Simulation summary

Q: What does PBEsol give for Zn2Li2Ca (No. 139)?
A: The volume is 20 Å³/atom.

Q: What does M05-2X give for CuBiSeO (No. 129) (at p = 6 GPa)?
A: The calculated smallest direct gap is 4.694 eV.

Q: What does HISS give for chalcopyrite SnCdP2 (No. 122)?
A: The lowest optical phonon at the zone centre (negative if imaginary) is 67.60 cm⁻¹.

Task: estimate the MACE-MPA-0 (machine-learned potential) result for YC (No. 63) (in the unit cell of YB) (remark: without LO-TO splitting).
Answer: top optical phonon 586 cm-1

Task: estimate the PBEsol result for NaBrF4 (No. 82).
Answer: elastic constant C11 8.87 GPa, elastic constant C12 5.79 GPa, elastic constant C13 4.28 GPa, elastic constant C33 3.07 GPa and elastic constant C44 0.62 GPa

Task: estimate the LDA result for Zr4SnGe (Imma) (remark: doubtful: it includes the strain energy of another functional's geometry).
Answer: energy of mixing from Zr2Ge and Zr2Sn in the P4/nmm structure 27.04 meV/atom

Task: estimate the HSE06 result for AuCaSrAs (No. 216) (in the unit cell of SrCaAuSb).
Answer: calculated smallest direct gap 0.608 eV

Task: estimate the r2SCAN result for PbSrTeO6 (No. 149) (shear strain of +3% between the [0001] and [11-20] directions).
Answer: mean distance to the nearest neighbour 2.030 Å, shortest distance from Sr to its first shell of neighbours 2.523 Å and longest distance from Sr to its first shell of neighbours 2.609 Å

Task: estimate the HSE06 result for ZrRu2Sn (Fm-3m) (-1% biaxial strain in the (001) plane).
Answer: energy relative to the unstrained cell 4.487 meV/atom and mean in-plane stress, positive in tension -4.444 GPa

Q: What does r²SCAN+D3(BJ) give for GaInSe2I2 (No. 8)?
A: The mean electron mass is 0.36 m_e.

Q: What does HSE06 give for CdCs2O2 (No. 139)?
A: The calculated smallest direct gap is 3.008 eV.

Q: What does PBEsol give for SnMnF6 (No. 2) (in the unit cell of CuSnF6)?
A: The largest spin moment on one atom is 4.277 μB.

Q: What does N12-SX give for MnSi (No. 221)?
A: The calculated band gap is 0.0 eV.
Measurements on MnSi (P213) find a band gap of 0 eV (a metal, no gap).

Q: What does HSE06 give for AlZr2Ti (No. 139)?
A: The density of states within about 0.2 eV of the Fermi level is 0.670 states/eV per atom and the mean Fermi velocity is 3.887 10⁵ m/s.

Task: estimate the rVV10+SOC result for NiPb2F6 (No. 147).
Answer: net moment 0.2 μB/atom

Q: What does r²SCAN+D3(BJ) give for TiAs2O6F2 (No. 164) (remark: doubtful)?
A: The mean electron mass is 1.03 m_e.

Q: What does rVV10 give for Ti3HfS3Se5 (No. 156)?
A: The density is 5.051 g/cm³, the mean distance to the nearest neighbour is 2.545 Å, the lattice constant a is 3.586 Å, the lattice constant c is 24.00 Å and the mean distance from the Ti site to its 6 nearest neighbours is 2.551 Å.

Task: estimate the MEAM (force field) result for CoMn (No. 221) ((110) biaxial strain, ε = +2.4%).
Answer: energy relative to the unstrained cell 10.25 meV/atom and mean in-plane stress, positive in tension 5.724 GPa

Q: What does r2SCAN give for Ga2NP (P3m1) (-1.2% biaxial strain in the (10-10) plane) (remark: doubtful: the average over energy may be far from the value at the Fermi level itself, and can even change the other way)?
A: The density of states within about 0.2 eV of the Fermi level is 0.059 states/eV per atom.

Q: What does MACE-MPA-0 (machine-learned potential) give for SrLaAgSn (F-43m) (remark: without LO-TO splitting)?
A: The top optical phonon is 120 cm-1.

Q: What does v2-sregTM give for Ca5SrO6 (No. 12)?
A: The calculated smallest direct gap is 3.861 eV.

Q: What does HSE06 give for SnAgY2 (No. 123)?
A: The elastic Debye temperature is 244.7 K.

Q: What does PBEsol give for Al2In6P5As3 (No. 8)?
A: The volume is 25 Å³/atom.

Q: What does r2SCAN give for kesterite ZnCu2GeS4 (No. 82) (ε_biax = +3% in the (110) plane, all other strains zero)?
A: The energy relative to the unstrained cell is 18.94 meV/atom and the mean in-plane stress, positive in tension is 5.100 GPa.

Q: What does PBEsol give for W2NbVC2 (No. 6)?
A: The phonon-limited resistivity at 300 K is 12 μΩ cm.

Task: estimate the optB86b-vdW result for Zn4TeS3 (No. 6).
Answer: mean electron mass 0.17 m_e

Q: What does AM05 give for PbBaS2 (No. 6) (in the unit cell of BaSnS2)?
A: The calculated smallest direct gap is 1.317 eV.

Q: What does r2SCAN give for PtRuMoTi (No. 40)?
A: The density is 12.12 g/cm³, the mean distance to the nearest neighbour is 2.513 Å, the lattice constant a is 4.933 Å, the lattice constant b is 7.029 Å, the lattice constant c is 6.953 Å and the mean distance from the Ti site to its 14 nearest neighbours is 2.869 Å.

Task: estimate the PBEsol result for Ti2NP (P63/mmc) (remark: without LO-TO splitting).
Answer: top optical phonon 566 cm-1

Task: estimate the rSCAN result for MgLuNO (No. 123) ((110) biaxial strain, ε = +3%).
Answer: calculated band gap 1.3 eV

Task: estimate the MS2 result for Cu3AgLa2 (No. 25) (remark: doubtful: it includes the strain energy of another functional's geometry).
Answer: energy of formation -0.2 eV/atom

Q: What does r2SCAN give for AgBi3S6 (P-1) (remark: doubtful: differences from other cells or methods may come from unequal k-meshes, smearings or other settings; without LO-TO splitting)?
A: The top optical phonon is 325 cm-1.